Relaxed structures from a DFT study of a Ga vacancy near the interface of pseudomorphic Al0.25Ga0.75N on GaN(0001)

They can include metastable forms and reference structures, such as a clean host or a free molecule. Learned potentials proposed many of the starting structures, and made any amorphous part.

A periodic cell (Al40Ga279N320, charge -2, net moment 1 μB), relaxed in HSE06:
639
Lattice="12.7344 11.0283 0 -12.7344 11.0283 0 0 0 25.7721" pbc="T T T"
N -0.005 1.836 0.724
N -4.784 4.593 0.719
N -1.601 4.594 0.717
N 1.563 4.605 0.72
N 4.802 4.605 0.72
N -6.368 7.348 0.673
N -3.187 7.354 0.715
N -0.006 7.358 0.668
N 3.182 7.355 0.712
N 6.371 7.358 0.668
N -11.147 10.096 0.721
N -7.957 10.096 0.721
N -4.773 10.106 0.718
N -1.595 10.11 0.717
N 1.593 10.11 0.716
N 4.772 10.11 0.716
N 7.96 10.11 0.717
N 11.138 10.106 0.718
N -9.552 12.818 0.704
N -6.365 12.864 0.724
N -3.182 12.865 0.674
N 0.001 12.869 0.717
N 3.182 12.868 0.672
N 6.364 12.869 0.717
N 9.546 12.865 0.674
N -4.768 15.622 0.717
N -1.586 15.621 0.719
N 1.59 15.622 0.718
N 4.775 15.622 0.718
N -3.183 18.382 0.715
N -0.002 18.376 0.673
N 3.182 18.38 0.717
Ga 3.182 3.669 1.245
Ga -3.185 3.671 1.334
Ga 0.002 3.682 1.341
Ga -4.779 6.435 1.335
Ga -1.585 6.434 1.329
Ga 1.585 6.428 1.321
Ga 4.78 6.428 1.321
Ga -6.365 9.181 1.337
Ga -3.183 9.189 1.347
Ga 0 9.182 1.331
Ga 3.182 9.182 1.342
Ga 6.365 9.182 1.331
Ga 9.548 9.189 1.347
Ga -11.141 11.943 1.343
Ga -7.963 11.943 1.343
Ga -1.597 11.949 1.336
Ga 1.596 11.947 1.335
Ga 4.769 11.947 1.335
Ga 7.962 11.949 1.336
Ga -4.773 11.951 1.335
Ga 11.137 11.951 1.335
Ga -6.372 14.71 1.341
Ga -3.184 14.699 1.334
Ga 3.182 14.698 1.337
Ga -4.784 17.462 1.329
Ga -1.59 17.463 1.335
Ga 1.585 17.464 1.337
Ga 4.779 17.464 1.337
Ga -0.004 20.21 1.337
Ga -9.552 9.19 1.35
Ga 0 14.704 1.35
Ga 6.365 14.704 1.35
N -3.188 3.673 3.297
N -0.007 3.672 3.306
N 3.182 3.671 3.264
N -4.779 6.433 3.297
N -1.592 6.434 3.294
N 1.588 6.439 3.294
N 4.777 6.439 3.294
N -9.552 9.188 3.307
N -6.366 9.185 3.299
N -3.184 9.189 3.304
N -0.002 9.189 3.294
N 3.182 9.192 3.302
N 6.366 9.189 3.294
N 9.549 9.189 3.304
N -11.148 11.941 3.306
N -7.955 11.941 3.306
N -4.771 11.945 3.298
N -1.593 11.948 3.297
N 1.593 11.949 3.296
N 4.772 11.949 3.296
N 7.958 11.948 3.297
N 11.136 11.945 3.298
N -6.362 14.701 3.306
N -3.182 14.701 3.297
N 0 14.704 3.306
N 3.182 14.702 3.297
N 6.364 14.704 3.306
N -4.777 17.462 3.294
N -1.591 17.461 3.297
N 1.589 17.461 3.298
N 4.776 17.461 3.298
N -0.003 20.213 3.299
Ga -0.003 1.837 3.927
Ga -4.775 4.595 3.929
Ga -1.592 4.595 3.925
Ga 1.599 4.591 3.903
Ga 4.765 4.591 3.903
Ga -3.183 7.35 3.927
Ga 0.001 7.35 3.927
Ga 3.182 7.349 3.92
Ga 6.363 7.35 3.927
Ga -6.367 7.351 3.934
Ga -11.146 10.108 3.932
Ga -7.958 10.108 3.932
Ga -4.776 10.109 3.929
Ga -1.591 10.108 3.927
Ga 1.59 10.108 3.926
Ga 4.774 10.108 3.926
Ga 7.956 10.108 3.927
Ga 11.141 10.109 3.929
Ga -9.552 12.874 3.912
Ga -6.366 12.865 3.927
Ga -3.184 12.866 3.932
Ga 0 12.864 3.93
Ga 3.182 12.865 3.933
Ga 6.365 12.864 3.93
Ga 9.549 12.866 3.932
Ga -4.777 15.623 3.925
Ga -1.594 15.623 3.929
Ga 1.592 15.623 3.931
Ga 4.773 15.623 3.931
Ga -3.187 18.378 3.927
Ga -0.002 18.379 3.934
Ga 3.182 18.379 3.931
N -0.003 1.836 5.889
N -4.777 4.595 5.889
N -1.595 4.596 5.887
N 1.591 4.594 5.876
N 4.774 4.594 5.876
N -6.369 7.351 5.892
N -3.186 7.352 5.888
N -0.003 7.353 5.887
N 3.182 7.353 5.884
N 6.367 7.353 5.887
N -11.144 10.106 5.891
N -7.96 10.106 5.891
N -4.776 10.108 5.889
N -1.593 10.109 5.888
N 1.59 10.11 5.887
N 4.775 10.11 5.887
N 7.957 10.109 5.888
N 11.141 10.108 5.889
N -9.552 12.865 5.881
N -6.366 12.864 5.889
N -3.184 12.866 5.891
N -0.001 12.866 5.889
N 3.182 12.866 5.891
N 6.365 12.866 5.889
N 9.548 12.866 5.891
N -4.774 15.624 5.887
N -1.592 15.623 5.889
N 1.591 15.623 5.89
N 4.774 15.623 5.89
N -3.184 18.38 5.888
N -0.001 18.379 5.892
N 3.182 18.378 5.891
Ga -3.184 3.676 6.521
Ga 0.002 3.677 6.513
Ga 3.182 3.677 6.508
Ga -4.776 6.432 6.523
Ga -1.593 6.433 6.519
Ga 1.592 6.43 6.511
Ga 4.773 6.43 6.511
Ga -9.552 9.189 6.523
Ga -6.368 9.19 6.523
Ga -3.184 9.19 6.521
Ga -0.001 9.189 6.519
Ga 3.182 9.188 6.518
Ga 6.365 9.189 6.519
Ga 9.549 9.19 6.521
Ga -11.142 11.948 6.515
Ga -7.962 11.948 6.515
Ga -4.777 11.947 6.521
Ga -1.592 11.946 6.522
Ga 1.59 11.946 6.522
Ga 4.774 11.946 6.522
Ga 7.957 11.946 6.522
Ga 11.142 11.947 6.521
Ga -6.371 14.706 6.513
Ga -3.186 14.705 6.521
Ga -0.001 14.704 6.523
Ga 3.182 14.704 6.524
Ga 6.366 14.704 6.523
Ga -4.777 17.461 6.519
Ga -1.594 17.461 6.523
Ga 1.591 17.461 6.524
Ga 4.774 17.461 6.524
Ga -0.002 20.218 6.523
N -3.186 3.676 8.478
N -0.002 3.676 8.475
N 3.182 3.676 8.47
N -4.777 6.433 8.48
N -1.594 6.433 8.477
N 1.59 6.433 8.471
N 4.774 6.433 8.471
N -9.552 9.189 8.483
N -6.368 9.19 8.48
N -3.184 9.19 8.481
N -0.001 9.191 8.477
N 3.182 9.191 8.478
N 6.366 9.191 8.477
N 9.549 9.19 8.481
N -11.144 11.946 8.475
N -7.96 11.946 8.475
N -4.776 11.946 8.479
N -1.592 11.947 8.479
N 1.591 11.948 8.479
N 4.774 11.948 8.479
N 7.957 11.947 8.479
N 11.14 11.946 8.479
N -6.368 14.705 8.475
N -3.184 14.704 8.478
N -0.001 14.704 8.483
N 3.182 14.705 8.481
N 6.366 14.704 8.483
N -4.776 17.462 8.477
N -1.593 17.461 8.48
N 1.591 17.461 8.481
N 4.774 17.461 8.481
N -0.002 20.218 8.48
Ga 0 1.837 9.11
Ga -4.775 4.596 9.116
Ga -1.593 4.596 9.111
Ga 1.592 4.596 9.107
Ga 4.772 4.596 9.107
Ga 3.182 7.35 9.108
Ga -6.368 7.352 9.115
Ga -3.184 7.351 9.115
Ga 0 7.351 9.108
Ga 6.365 7.351 9.108
Ga -11.145 10.111 9.114
Ga -7.959 10.111 9.114
Ga -4.777 10.11 9.115
Ga -1.591 10.109 9.115
Ga 1.59 10.109 9.114
Ga 4.775 10.109 9.114
Ga 7.956 10.109 9.115
Ga 11.142 10.11 9.115
Ga -9.552 12.867 9.106
Ga -6.369 12.866 9.11
Ga -3.185 12.866 9.112
Ga -0.001 12.865 9.117
Ga 3.182 12.866 9.114
Ga 6.366 12.865 9.117
Ga 9.549 12.866 9.112
Ga -4.777 15.624 9.111
Ga -1.595 15.624 9.116
Ga 1.592 15.624 9.118
Ga 4.773 15.624 9.118
Ga -3.185 18.379 9.115
Ga -0.002 18.38 9.115
Ga 3.182 18.379 9.118
N -0.002 1.835 11.067
N -4.775 4.597 11.073
N -1.596 4.597 11.068
N 1.593 4.597 11.063
N 4.772 4.597 11.063
N -6.368 7.352 11.069
N -3.185 7.35 11.071
N -0.002 7.353 11.061
N 3.182 7.35 11.064
N 6.366 7.353 11.061
N -11.147 10.111 11.071
N -7.958 10.111 11.071
N -4.778 10.11 11.072
N -1.591 10.111 11.071
N 1.588 10.112 11.07
N 4.777 10.112 11.07
N 7.955 10.111 11.071
N 11.143 10.11 11.072
N -9.552 12.866 11.06
N -6.368 12.864 11.067
N -3.184 12.867 11.066
N -0.001 12.864 11.073
N 3.182 12.867 11.068
N 6.366 12.864 11.073
N 9.549 12.867 11.066
N -4.773 15.625 11.068
N -1.595 15.625 11.073
N 1.593 15.625 11.075
N 4.772 15.625 11.075
N -3.184 18.378 11.071
N -0.001 18.38 11.069
N 3.182 18.377 11.074
Ga -3.184 3.674 11.711
Ga 0 3.677 11.695
Ga 3.182 3.675 11.705
Ga -4.778 6.435 11.714
Ga -1.59 6.435 11.709
Ga 1.589 6.434 11.706
Ga 4.776 6.434 11.706
Ga -9.552 9.191 11.7
Ga -6.368 9.189 11.712
Ga -3.184 9.19 11.701
Ga -0.001 9.188 11.71
Ga 3.182 9.19 11.697
Ga 6.366 9.188 11.71
Ga 9.549 9.19 11.701
Ga -4.775 11.949 11.71
Ga -1.595 11.948 11.713
Ga 1.593 11.948 11.713
Ga 4.772 11.948 11.713
Ga 7.96 11.948 11.713
Ga 11.139 11.949 11.71
Ga -11.141 11.95 11.708
Ga -7.963 11.95 11.708
Ga -6.369 14.706 11.695
Ga -3.186 14.703 11.711
Ga -0.002 14.705 11.703
Ga 3.182 14.702 11.714
Ga 6.367 14.705 11.703
Ga -4.779 17.463 11.709
Ga -1.592 17.463 11.714
Ga 1.588 17.463 11.714
Ga 4.776 17.463 11.714
Ga -0.002 20.217 11.712
N -0.002 3.677 13.638
N -9.552 9.191 13.645
N -3.184 9.191 13.647
N 3.182 9.192 13.641
N 9.549 9.191 13.647
N -6.368 14.706 13.638
N -0.001 14.705 13.649
N 6.366 14.705 13.649
N -3.186 3.642 13.668
N 3.182 3.642 13.659
N -4.806 6.452 13.672
N -1.563 6.452 13.666
N 1.56 6.452 13.66
N 4.805 6.452 13.66
N -6.368 9.156 13.67
N -0.001 9.157 13.667
N 6.366 9.157 13.667
N -11.113 11.965 13.665
N -7.991 11.965 13.665
N -4.744 11.965 13.667
N -1.622 11.965 13.671
N 1.621 11.966 13.671
N 4.744 11.966 13.671
N 7.987 11.965 13.671
N 11.109 11.965 13.667
N -3.184 14.67 13.668
N 3.182 14.671 13.673
N -4.806 17.48 13.666
N -1.563 17.48 13.672
N 1.56 17.48 13.674
N 4.804 17.48 13.674
N -0.002 20.184 13.67
Ga -0.002 1.842 14.284
Ga -4.777 4.595 14.293
Ga -1.59 4.596 14.289
Ga 1.59 4.596 14.286
Ga 4.775 4.596 14.286
Al -6.367 7.354 14.279
Ga -3.182 7.354 14.293
Al 0 7.352 14.274
Ga 3.182 7.354 14.286
Al 6.365 7.352 14.274
Ga -11.142 10.111 14.289
Ga -7.962 10.111 14.289
Ga -4.774 10.11 14.292
Ga -1.593 10.108 14.292
Ga 1.593 10.107 14.291
Ga 4.772 10.107 14.291
Ga 7.958 10.108 14.292
Ga 11.139 10.11 14.292
Al -9.552 12.871 14.273
Ga -6.367 12.87 14.284
Al -3.185 12.867 14.277
Ga -0.001 12.868 14.293
Al 3.182 12.866 14.278
Ga 6.366 12.868 14.293
Al 9.55 12.867 14.277
Ga -4.78 15.624 14.289
Ga -1.593 15.623 14.293
Ga 1.588 15.624 14.293
Ga 4.776 15.624 14.293
Ga -3.187 18.383 14.293
Al -0.002 18.382 14.279
Ga 3.182 18.385 14.294
N -0.005 1.873 16.232
N -4.807 4.579 16.246
N -1.564 4.58 16.237
N 1.559 4.58 16.23
N 4.806 4.58 16.23
N -6.368 7.354 16.172
N -3.183 7.388 16.246
N -0.003 7.354 16.162
N 3.182 7.391 16.229
N 6.368 7.354 16.162
N -11.114 10.092 16.241
N -7.99 10.092 16.241
N -4.745 10.093 16.245
N -1.623 10.093 16.244
N 1.621 10.093 16.242
N 4.744 10.093 16.242
N 7.987 10.093 16.244
N 11.11 10.093 16.245
N -9.552 12.87 16.162
N -6.365 12.901 16.232
N -3.183 12.868 16.168
N 0 12.903 16.246
N 3.182 12.868 16.171
N 6.365 12.903 16.246
N 9.548 12.868 16.168
N -4.805 15.608 16.237
N -1.562 15.607 16.246
N 1.561 15.608 16.247
N 4.804 15.608 16.247
N -3.186 18.416 16.246
N -0.002 18.382 16.172
N 3.182 18.419 16.248
Al 0.001 3.678 16.846
Al 3.182 9.186 16.849
Ga -11.14 11.957 16.841
Ga -7.964 11.957 16.841
Al -6.371 14.707 16.846
Al -0.002 14.706 16.849
Al 6.367 14.706 16.849
Ga -3.181 3.67 16.856
Ga 3.182 3.681 16.86
Ga -4.781 6.439 16.855
Ga -1.58 6.436 16.858
Ga 1.586 6.437 16.855
Ga 4.779 6.437 16.855
Al -9.552 9.196 16.851
Ga -6.368 9.186 16.855
Al -3.183 9.191 16.851
Ga 0 9.177 16.855
Ga 6.364 9.177 16.855
Al 9.548 9.191 16.851
Ga 1.598 11.949 16.854
Ga 4.767 11.949 16.854
Ga -4.77 11.955 16.854
Ga -1.601 11.952 16.854
Ga 7.966 11.952 16.854
Ga 11.135 11.955 16.854
Ga -3.189 14.698 16.856
Ga 3.182 14.696 16.854
Ga -4.79 17.464 16.858
Ga -1.589 17.467 16.855
Ga 1.583 17.469 16.855
Ga 4.782 17.469 16.855
Ga -0.002 20.214 16.855
N -0.011 3.668 18.716
N -9.552 9.198 18.742
N -3.183 9.19 18.74
N 3.182 9.196 18.735
N 9.548 9.19 18.74
N -6.359 14.696 18.716
N 0.001 14.707 18.739
N 6.363 14.707 18.739
N -3.189 3.64 18.806
N 3.182 3.649 18.796
N -1.557 6.45 18.808
N -4.809 6.454 18.809
N 1.562 6.463 18.785
N 4.803 6.463 18.785
N -6.368 9.156 18.808
N -0.001 9.155 18.805
N 6.366 9.155 18.805
N -11.118 11.969 18.789
N -7.986 11.969 18.789
N -4.739 11.965 18.806
N -1.622 11.967 18.807
N 1.624 11.968 18.808
N 4.741 11.968 18.808
N 7.987 11.967 18.807
N 11.104 11.965 18.806
N -3.181 14.668 18.806
N 3.182 14.67 18.808
N -4.812 17.478 18.808
N -1.561 17.482 18.809
N 1.559 17.485 18.809
N 4.806 17.485 18.809
N -0.001 20.185 18.808
Ga -0.002 1.859 19.414
Ga -4.781 4.592 19.416
Ga -1.571 4.585 19.428
Al 0.012 7.344 19.425
Ga 3.182 7.35 19.418
Al 6.353 7.344 19.425
Al -6.366 7.357 19.414
Ga -3.176 7.358 19.419
Ga -11.139 10.12 19.419
Ga -7.965 10.121 19.419
Ga -4.766 10.109 19.417
Ga -1.595 10.104 19.417
Ga 1.6 10.101 19.416
Ga 4.765 10.101 19.416
Ga 7.96 10.104 19.417
Ga 11.131 10.109 19.417
Al -9.552 12.892 19.359
Ga -6.368 12.888 19.414
Al -3.183 12.869 19.414
Ga 0 12.875 19.415
Al 3.182 12.867 19.413
Ga 6.365 12.875 19.415
Al 9.548 12.869 19.414
Ga -4.798 15.613 19.428
Ga -1.588 15.62 19.416
Ga 1.584 15.623 19.415
Ga 4.781 15.623 19.415
Ga -3.193 18.386 19.419
Al -0.003 18.385 19.414
Ga 3.182 18.398 19.417
Ga 1.585 4.593 19.476
Ga 4.78 4.593 19.476
N -9.552 12.616 21.219
N 1.382 4.653 21.315
N 4.983 4.653 21.315
N -6.369 7.354 21.303
N -0.013 7.385 21.305
N 6.378 7.385 21.305
N -3.172 12.867 21.302
N 3.182 12.872 21.302
N 9.537 12.867 21.302
N -0.001 18.382 21.303
N -0.022 1.874 21.369
N -4.829 4.579 21.371
N -1.617 4.57 21.377
N -3.187 7.391 21.373
N 3.182 7.395 21.365
N -11.121 10.093 21.376
N -7.983 10.093 21.376
N -4.739 10.091 21.373
N -1.627 10.101 21.373
N 1.625 10.098 21.372
N 4.74 10.098 21.372
N 7.992 10.101 21.373
N 11.104 10.091 21.373
N -6.348 12.903 21.369
N 0.005 12.908 21.372
N 6.36 12.908 21.372
N -4.753 15.598 21.377
N -1.54 15.607 21.371
N 1.564 15.611 21.372
N 4.801 15.611 21.372
N -3.182 18.42 21.373
N 3.182 18.427 21.374
Ga -3.204 3.669 21.979
Al 0.003 3.702 21.968
Ga -4.781 6.439 21.974
Ga -1.569 6.431 21.965
Ga 1.594 6.383 21.958
Ga 4.771 6.383 21.958
Al -9.552 9.206 21.979
Ga -6.363 9.184 21.977
Al -3.18 9.19 21.976
Ga 0 9.182 21.976
Al 3.182 9.175 21.973
Ga 6.365 9.182 21.976
Al 9.545 9.19 21.976
Ga 1.601 11.949 21.975
Ga 4.764 11.949 21.975
Ga -11.18 11.97 22.009
Ga -7.924 11.97 22.009
Ga -4.761 11.958 21.977
Ga -1.597 11.953 21.976
Ga 7.961 11.953 21.976
Ga 11.125 11.958 21.977
Al -6.372 14.73 21.968
Ga -3.165 14.697 21.98
Al 0.007 14.707 21.977
Ga 3.182 14.698 21.976
Al 6.357 14.707 21.977
Ga -4.801 17.459 21.965
Ga -1.589 17.467 21.974
Ga 1.583 17.473 21.975
Ga 4.781 17.473 21.975
Ga -0.007 20.212 21.977
N -3.198 3.635 23.939
N -0.022 3.671 23.872
N -4.812 6.452 23.933
N -1.561 6.453 23.931
N 1.554 6.458 23.929
N 4.811 6.458 23.929
N -6.365 9.148 23.935
N -9.552 9.192 23.874
N -3.183 9.191 23.871
N -0.002 9.156 23.936
N 3.182 9.192 23.87
N 6.367 9.156 23.936
N 9.548 9.191 23.871
N -11.119 11.959 23.948
N -7.984 11.959 23.948
N -4.736 11.965 23.936
N -1.623 11.968 23.935
N 1.627 11.969 23.934
N 4.738 11.969 23.934
N 7.988 11.968 23.935
N 11.101 11.965 23.936
N -6.348 14.7 23.872
N -3.172 14.663 23.939
N 0.005 14.705 23.872
N 3.182 14.666 23.934
N 6.36 14.705 23.872
N -4.809 17.481 23.931
N -1.557 17.48 23.933
N 1.557 17.483 23.934
N 4.808 17.483 23.934
N -0.004 20.176 23.935
N 3.182 3.61 24.133
Ga -0.002 1.857 24.536
Ga -4.783 4.592 24.534
Ga -1.585 4.59 24.527
Ga 1.625 4.566 24.471
Ga 4.739 4.566 24.471
Al 0.009 7.344 24.531
Ga 3.182 7.337 24.515
Al 6.356 7.344 24.531
Al -6.366 7.352 24.542
Ga -3.179 7.354 24.528
Ga -11.143 10.11 24.538
Ga -7.961 10.11 24.538
Ga -4.77 10.109 24.532
Ga -1.594 10.105 24.532
Ga 1.598 10.101 24.529
Ga 4.767 10.101 24.529
Ga 7.959 10.105 24.532
Ga 11.134 10.109 24.532
Ga -6.368 12.885 24.536
Al -3.182 12.867 24.544
Ga 0.001 12.871 24.532
Al 3.182 12.865 24.542
Ga 6.363 12.871 24.532
Al 9.547 12.867 24.544
Ga -4.785 15.619 24.527
Ga -1.587 15.621 24.534
Ga 1.588 15.623 24.534
Ga 4.777 15.623 24.534
Ga -3.191 18.383 24.528
Al -0.004 18.381 24.542
Ga 3.182 18.39 24.533
Al -9.552 12.89 24.55
